DFT results

DFT-r2SCAN gives V4Fe4Zn3Cu (I4mm) (remark: doubtful) a density of states within about 0.4 eV of the Fermi level of 0.630 states/eV per atom, a spin polarisation near the Fermi level of -25.02 % and a largest spin moment on one atom of 2.165 μB. AK13 gives Ga$_2$TaSbO$_8$ (No. 65) a hole mass (harmonic mean over directions) of 1.919 m_e. DFT-HSE06 gives AcCd$_2$BiO$_6$ (No. 146) (R3 ordering, 50% unlike pairs) a formation energy of -1.6 eV/atom. DFT-PBEsol predicts that PtFe$_4$Ni$_3$ (No. 5) has a formation energy of 0.0 eV/atom. mBEEF gives Ag2 Bi1 I6 In1 (R3) a hole mass (harmonic mean over directions) of 0.365 m_e. DFT-PBEsol predicts that Sc$_3$Cd$_2$In (No. 123) (+1.2% biaxial strain parallel to (100)) has a volume of 21 Å³/atom. DFT-HSE06 predicts that Rh$_7$Au (No. 225) has a theoretical band gap of 0.0 eV. rVV10 gives C$_{16}$H$_{10}$ZnN$_4$S$_4$ (No. 5) (remark: doubtful) a mean electron effective mass of 3.37 m_e.